With r2SCAN ΔSCF on r2SCAN+rVV10 geometries, we obtain for a C atom (in C12H33HfN4; bonded to 3 H and N; one of 4 alike) of reacted Hf(NEtMe)4 (turned into C12H33HfN4 (with H from the slab, on O)) on Si(100)-(2×1), with one OH and one H on each dimer, and every OH on the same side of the row (coverage 0.42 per nm²) (remark: not checked against measurements; the surface is metastable, as it has a lower form; other products may be lower) a core-level C 1s binding-energy shift (relative to C bonded to 3 H and N in gaseous Hf(NEtMe)4, a mean over 4 such atoms) of -1.31 eV, an initial-state part of the C 1s shift (relative to C bonded to 3 H and N in gaseous Hf(NEtMe)4, a mean over 4 such atoms) of 0.10 eV and a final-state (screening) part of the C 1s shift (relative to C bonded to 3 H and N in gaseous Hf(NEtMe)4, a mean over 4 such atoms) of -1.41 eV.
Calculations on gaseous Fe(cod)⁻ (quartet, anion of: (1,5-cyclooctadiene)iron) with PBE0-D3(BJ)//ωB97X-D3(BJ) (remark: the doublet is spin-contaminated, so the true gap may differ much; a ground state's spin is unsure; more diffuse functions might bind the anion more) yield an electronic energy of the doublet relative to the quartet of 0.13 eV.
With r²SCAN, we obtain for a N_O center in HfO4Zr (Pc) (O site, CN = 1 Hf + 2 Zr, ⟨d⟩ = 2.11 Å, M = 0 μB (q = +3) and 1 μB (q = +2), metastable geometry for q = +2) (remark: it has rearranged away from the named sites; one vibration describes it poorly; from an extrapolated curve; such values missed their lab check) a Huang Rhys factor (charge +3, from the geometry of charge +2) of 27.
With G0W0@ωB97X-D3(BJ)//ωB97X-D3(BJ), we obtain for gaseous RuF2(NH2) (name: amidodifluororuthenium) (remark: not checked against measurements; a ground state's spin is unsure) a binding energy of occupied level 7 (counted from the highest, with levels of like energy grouped) of 13.8 eV, a binding energy of occupied level 8 (counted from the highest, with levels of like energy grouped) of 14.2 eV, a binding energy of occupied level 9 (counted from the highest, with levels of like energy grouped) of 14.6 eV, a binding energy of occupied level 10 (counted from the highest, with levels of like energy grouped) of 15.3 eV, a binding energy of occupied level 11 (counted from the highest, with levels of like energy grouped) of 15.5 eV and a binding energy of occupied level 12 (counted from the highest, with levels of like energy grouped) of 16.0 eV.
Calculations on atomic oxygen on the stepped (211) surface of iridium (1.4 O atoms per nm², energetically preferred site) with RPBE on rescaled rev-vdW-DF2 geometries (remark: the same calculation in rev-vdW-DF2 missed its lab check on pure metals) yield an adsorption energy (O taken from gaseous H2O minus H2, negative if exothermic) of 0.06 eV.
With r²SCAN, we obtain for beryllium at the Σ9 (114)[1-10] symmetric tilt grain boundary in bcc molybdenum (energetically preferred interstitial position, 0.84 nm² of boundary area per solute atom) (remark: this method missed its lab check) a segregation energy from a substitutional site in bulk Mo (negative if bound) of -1.02 eV.
Calculations on the reaction HI* → H* + I* on Ru(0001) precovered with 1.9 (MeCp) per nm² (simulation cell of 1.59 nm² in the surface plane) with r2SCAN+rVV10//rev-vdW-DF2 (remark: the same calculation in rev-vdW-DF2 missed its lab check on clean surfaces' barriers; the clean surface's value is doubtful; the clean surface's cell may differ in width) yield an energy of the transition state less that on the clean surface, both relative to the gas of 0.23 eV.
With rev-vdW-DF2, we obtain for a bilayer of GaSe-type GaInS2 (S-Ga-In-S from the bottom) on HfSe2 in AbC AccA stacking (registry given bottom first, anions in caps, strained to a shared lattice constant a) (remark: not checked against measurements; sensitive to the choice of valence shells) an interlayer spacing between the facing atomic planes of 3.079 Å.
With HSE, we obtain for the (Hf_Si + O_i) complex in beta-N4Si3 (total magnetization (μB): 1 for q = -1, 0 for q = -2, metastable minimum for q = -1) (remark: one charge is never the lowest (negative U); such values missed their lab check) a relaxation energy (charge -1, from the geometry of charge -2) of 0.87 eV, a Huang Rhys factor (charge -1, from the geometry of charge -2) of 15, an effective phonon energy (charge -1, along the -1/-2 configuration coordinate) of 50 meV, a relaxation energy (charge -2, from the geometry of charge -1) of 0.96 eV, a Huang Rhys factor (charge -2, from the geometry of charge -1) of 15 and an effective phonon energy (charge -2, along the -1/-2 configuration coordinate) of 55 meV.
Calculations on the elementary step Co(CO)4* → Co(CO)3* + CO* on CoSi(100) (Co/Si termination) precovered with 12.8 H per nm² (simulation cell of 1.17 nm² in the surface plane) with r2SCAN+rVV10//rev-vdW-DF2 (remark: the same calculation in rev-vdW-DF2 missed its lab check on clean surfaces' barriers; the layer rearranges into a higher form than its reference, and a lower one may exist; it may split as it lands; the slab's lower magnetic state isn't used; further bonds break past the saddle) yield an activation barrier from the adsorbed reactant of 0.43 eV.
Calculations on Cr diffusing by the vacancy mechanism in Al3Ti (I4/mmm) (starting from Cr_Al + V_Al, lowest-energy pair with Cr moved to the Ti site) with r²SCAN (remark: this method missed its lab check; an upper bound) yield an activation energy of diffusion at a fixed vacancy concentration of 0.84 eV.
With r2SCAN+rVV10//rev-vdW-DF2, we obtain for Ta–Cl bond cleavage in TaCl* on Al-terminated Al3Ta(110) precovered to 8.6 C per nm² (simulation cell of 1.4 nm² in the surface plane) (remark: the same calculation in rev-vdW-DF2 missed its lab check on clean surfaces' barriers; the layer has a lower arrangement that the search missed; the saddle has no imaginary mode on a rigid slab; the surface itself rearranges; may include a further rebuilding of the surface) an energy of the transition state less that on the clean surface, both relative to the gas of -3.09 eV.